Calculated properties

formula, space group, case, method, remark, result
C6H4F8N2O6, P-1, -, r²SCAN+D3(BJ), -, calculated direct band gap 4.863 eV
alpha-PbO2, Pbcn, at 4 GPa, HSE06 hybrid DFT, -, calculated direct band gap 0.369 eV
PbB2Te4, I422, -, HSE06 hybrid DFT, -, calculated direct band gap 1.735 eV; orientationally averaged effective hole mass (harmonic average) 0.324 m0
In2AlGaSe6, P1, -, GLLB-SC, -, calculated direct band gap 2.268 eV
TlAuSe, Cmcm, -, HSE06 hybrid DFT, -, calculated direct band gap 1.115 eV
GeSc2Se4, -, sheet, GW (G₀W₀@r²SCAN), -, calculated direct band gap 2.055 eV
KClF6, R-3m, "biaxial ε∥ = +0.8%, (11-20) plane", DSH, -, calculated direct band gap 7.154 eV
Lu2SeO5, Aem2, -, HSE06+D3(BJ), -, calculated direct band gap 4.542 eV
AgAlSiTe4, I-4, +2.4% uniaxial strain along [001], DFT-LDA, -, calculated direct band gap 1.449 eV
PbCr2O5, P2_1/m, -, r2SCAN meta-GGA, not the ground state, calculated direct band gap 0.815 eV
Ta3NbO6, P-1, +2.4% axial strain along [100] at fixed cross-section, SOGGA, -, calculated direct band gap 0.599 eV
Cs2TiCl2Br4, I4/mmm, -, HSE06 hybrid DFT, -, calculated direct band gap 2.708 eV
COS, R3m, -, optB88-vdW, -, calculated direct band gap 4.618 eV
CS2 (carbon bisulfide), Cmce, "biaxial ε∥ = -0.8%, (001) plane", HLE16, -, calculated direct band gap 3.767 eV
GaOBr (gallium oxide bromide), Pmmn, -, HLE17, -, calculated direct band gap 3.332 eV
C4H12Ag2N4O8Pt, P2_1/c, at 2 GPa, DD-RSH-CAM, -, calculated direct band gap 4.675 eV